Sr₅B₃O₉I (C222₁) by PBE0 => magnetization M 0.00 μ_B/atom
Fe2Ge (P-3m1), (01-12) surface by r2SCAN meta-GGA => workfunction 4.54 eV
InNbHf₂ (Fm-3m), (110)-oriented surface by r2SCAN meta-GGA => surface formation energy 1.78 J/m²
MoZrN₂ (P4/mmm) by r2SCAN meta-GGA => maximum atomic magnetic moment μ_max 1.07 Bohr magnetons, net magnetization 0.00 T, Fermi-level spin polarization magnitude 0.00 %, E(lowest non-FM order) − E(FM) -101 meV per magnetic atom
InKTe₂ (I4/mcm) by r2SCAN+rVV10 => magnetization M 0.00 μ_B/atom
NbCrO₄ (I4₁md) by r2SCAN meta-GGA => mean atomic volume 10.9 Å3/atom
Sn₂O₃ (P2₁/c) by HSE06 hybrid DFT => theoretical energy gap 2.63 eV
MgPt2Si2 (P21/m) by r2SCAN meta-GGA => magnetization M 0.00 μ_B/atom